Calculated properties

DFT-r2SCAN run on Sr9Sm6Al6Tc4O35 (space group Immm) (remark: 4f levels left out) finished: calculated smallest direct gap = 1.84 eV
r²SCAN+U run on Fe1 O5 Sc1 Zn2 (space group #29) finished: calculated smallest direct gap = 2.80 eV
DFT-r2SCAN run on Ga2 O5 Zn2 (space group #139) finished: calculated smallest direct gap = 2.21 eV
r²SCAN+rVV10 run on Bi3 Gd1 O6 (space group #13) finished: calculated smallest direct gap = 1.53 eV